compound & symmetry & case & functional & remark & result & measured \\
\hline
Sr₄SbPBr₂ & I4̄m2, #119 & - & DFT (LDA) & doubtful & mean clamped-ion dielectric constant 6.565; orientationally averaged refractive index in the long-wavelength limit 2.562 & - \\
BaSrCa2P2O & I4mm & -1% uniaxial strain along [001] & HISS & - & mean atomic volume 24.3 Å^3/atom & - \\
Co$_4$Ni & Immm, #71 & under biaxial strain of +2.4% in the (100) plane & MEAM (force field) & - & energy relative to the unstrained structure 13.26 meV per atom; average in-plane normal stress (+ tensile, − compressive) 7.834 GPa & - \\
CsGaTe$_2$ & C2, #5 & - & DFT (r2SCAN) & - & m$_e$* 1.04 mₑ & - \\
Ga$_2$S$_2$Te & Cc, #9 & - & hybrid DFT (HSE06) & - & calculated bandgap 2.68 eV & - \\
ZrPtSSe$_3$ & Pm, #6 & - & HSE06+D3(BJ) & - & formation energy from the elements -0.98 eV per atom & - \\
YScIn & P4/nmm, #129 & - & vdW-DF-cx & doubtful: it includes the strain energy of another functional's geometry & formation energy from the elements -0.37 eV per atom & - \\
HfIr$_2$Cu & I4/mmm, #139 & - & DFT (PBEsol) & - & bulk elastic modulus 241 GPa & - \\
MgCu$_2$GeSe$_4$ & I$\bar{4}$2m, #121 & uniaxial strain ∥ [001]: +3%, transverse dimensions constant & revPBE0 & - & calculated E$_g$ (direct) 1.773 eV & - \\
beta-Ga$_2$Se$_3$ & - & under biaxial strain of +0.8% in the (001) plane & DFT (LDA) & - & calculated bandgap 0.93 eV & unstrained Ga2Se3 (β, Cc): band gap 1.98 eV (300 K, indirect, optical absorption) \\
Fr$_2$Na$_3$I$_2$Cl$_3$ & Cm, #8 & - & DFT (r2SCAN) & - & mean atomic volume 37.0 Å^3/atom & - \\
La$_2$GaAl$_2$Ge & Amm2, #38 & - & DFT (r2SCAN) & - & unit-cell edge length a 8.979 Å; lattice constant b 4.312 Å; c-axis length 7.482 Å; ρ$_{calc}$ 5.436 g/cm3; nearest-neighbor distance averaged over all atoms 2.777 Å; average nearest-neighbor distance around Ge (CN = 3) 2.492 Å & - \\
Sr$_2$Ag$_6$AlGa$_3$ & P$\bar{6}$m2, #187 & - & MACE-MPA-0 (machine-learned potential) & - & VRH shear modulus G 22.51 GPa; polycrystalline Young's modulus (Hill) 59.06 GPa; highest Γ-point phonon frequency of the simulation cell 245.2 cm-1; mixing energy relative to SrAg$_3$Ga$_2$ and SrAg$_3$Al$_2$ in the P6/mmm structure -0.937 meV per atom; Hill-averaged Poisson ratio 0.312; polycrystalline longitudinal sound velocity 3.485 km/s & - \\
MgScPtZn & F$\bar{4}$3m, #216 & - & HISS & without LO-TO splitting & highest optical phonon frequency at Γ 277 cm-1 & - \\
eta-Hf3N2 & R-3m & - & HSE06+D3(BJ) & - & average DOS within approximately ±0.2 eV of the Fermi level 0.204 states/eV per atom & - \\
LaCuAl$_2$Ga & I4mm, #107 & - & hybrid DFT (HSE06) & - & mean atomic volume 19.4 Å^3/atom & - \\
ZrSi$_3$C$_4$ & R3m, #160 & fixed TiSi$_3$C$_4$ cell & hybrid DFT (HSE06) & - & calculated E$_g$ (direct) 1.743 eV & - \\
Sc2Au4ZnGa & P4/mmm & - & MACE-MPA-0 (machine-learned potential) & - & single-crystal elastic constant C44 29.03 GPa; Hill-averaged Poisson ratio 0.413; polycrystalline longitudinal sound velocity 3.220 km/s; polycrystalline transverse sound velocity 1.240 km/s; Debye temperature Θ$_D$ from the average sound velocity 159.6 K & - \\
Y$_3$Ru$_2$Ni & P4/mmm, #123 & - & SevenNet-0 (machine-learned potential) & - & mean atomic volume 19.8 Å^3/atom & - \\
BaPd$_2$Au$_4$ & I4/mmm, #139 & - & PET-MAD-S 1.6 (machine-learned potential) & - & VRH shear modulus G 25.43 GPa; polycrystalline Young's modulus (Hill) 70.34 GPa; single-crystal elastic constant C11 129.2 GPa; single-crystal elastic constant C12 103.8 GPa; single-crystal elastic constant C13 68.33 GPa; single-crystal elastic constant C33 163.9 GPa & - \\
RbLi₂Bi & Pmmn, #59 & - & WC & doubtful: the gap is so narrow that the bands may be inverted & directionally averaged hole effective mass (harmonic mean) 0.121 mₑ & - \\
K$_3$CrMo$_2$O$_6$ & C2/m, #12 & - & PBEsol+DMFT & not the ground state & calculated bandgap 0.00 eV & - \\
ScYAlN$_3$ & P$\bar{3}$m1, #164 & - & DFT (r2SCAN) & without LO-TO splitting & highest optical phonon frequency at Γ 700 cm-1 & - \\
Al$_3$BN$_2$P$_2$ & P$\bar{4}$m2, #115 & - & DFT (LDA) & - & mean atomic volume 12.6 Å^3/atom & - \\